Simulation summary

- Na3B3O4(OH)4 [Cc]: DFT-r2SCAN G 21.7 GPa, Young's modulus E 56.7 GPa, Poisson's ratio 0.30, theoretical density 2.29 g/cm³, bulk modulus 45.7 GPa, elastic anisotropy index Aᵁ 0.96
- ScVRu2 [P4/mmm]: DFT-r2SCAN average QTAIM atomic volume of Sc 9.7 Å^3, average QTAIM atomic volume of V 9.5 Å^3, average QTAIM atomic volume of Ru 19.9 Å^3
- Nb4AuAl [Cmmm]: DFT-r2SCAN average QTAIM atomic volume of Nb 16.8 Å^3, average QTAIM atomic volume of Au 24.9 Å^3, average QTAIM atomic volume of Al 12.2 Å^3
- LiLa(CO3)2 [C2/c]: DFT-HSE06 calculated band gap 6.91 eV
- Sr3Ag2Au3 [Cmcm]: DFT-r2SCAN unscreened intraband plasma energy 2.99 eV, smallest eigenvalue of the unscreened plasma frequency tensor 2.41 eV, lowest-energy plasmon 7.71 eV, plasmonic figure of merit −ε′/ε″ at 633 nm 0.36, solar absorptance αs (opaque) 38 %, fraction of daylight transmitted by a 10-nm-thick film 36 %
- ThFe5 [P6/mmm]: DFT-r2SCAN absolute value of the spin moment μS at the Th site (SOC included) 0.39 Bohr magnetons, absolute value of the spin moment μS at the Fe site (SOC included) 2.65 Bohr magnetons, net spin magnetic moment including spin–orbit interaction 11.58 μB per formula unit
- La2Rh4Ga3Al [P-4m2]: DFT-r2SCAN Bader partial charge averaged over La sites 1.60 e, Bader partial charge averaged over Rh sites -1.32 e, Bader partial charge averaged over Ga sites 0.17 e, Bader partial charge averaged over Al sites 1.54 e
- In4CrBr7 [C2/m]: r²SCAN+U+rVV10 In 5s contribution to N(EF) in states per eV per In atom 0.39, In 5p contribution to N(EF) in states per eV per In atom 0.023, Cr 3d contribution to N(EF) in states per eV per Cr atom 0.21, Br 4p contribution to N(EF) in states per eV per Br atom 0.16
- BeZnSi2P4 [I-4]: DFT-r2SCAN Pugh's ratio B/G 1.44, vl 7.92 km s⁻¹, transverse sound velocity 4.76 km s⁻¹, average speed of sound 5.27 km s⁻¹, Debye temperature 601 K, amorphous limit of the lattice thermal conductivity 1.4 W/(m·K)
- Ca3Ag2Ge2 [Pbcm]: DFT-HSE06 calculated band gap 0.00 eV
- rhombohedral LaOF: DFT-r2SCAN m* of holes parallel to the (001) plane 1.5 m_e
- Nb2RhS6 [C2/m]: r²SCAN+rVV10 imaginary part of the dielectric constant due to interband transitions at 0.5 eV 9.5, imaginary part of the dielectric constant due to interband transitions at 0.75 eV 11, imaginary part of the dielectric constant due to interband transitions at 1 eV 5.8, imaginary part of the dielectric constant due to interband transitions at 1.25 eV 5.1, imaginary part of the dielectric constant due to interband transitions at 1.5 eV 5.5, imaginary part of the dielectric constant due to interband transitions at 2 eV 8.5
- Y2In5Ge [Pmmm]: DFT-r2SCAN Re εr at 633 nm wavelength -15, optical dielectric constant (imaginary part, 633 nm) 27
- CsRb2HgH5 [I4/mcm]: DFT-r2SCAN calculated lowest direct energy gap with spin–orbit effects 3.28 eV
- AcScO2S [P4mm]: DFT-r2SCAN number of electrons in occupied 2p states per O atom 4.8, band center ε_2p − E_VBM of occupied O states -2.20 eV, number of electrons in occupied 3p states per S atom 4.7, band center ε_3p − E_VBM of occupied S states -1.14 eV
- L21 GdCu2In: DFT-r2SCAN reflectance at 450 nm 35 %, reflectance at 550 nm 60 %, reflectance at 633 nm 63 %, reflectance at 650 nm 62 %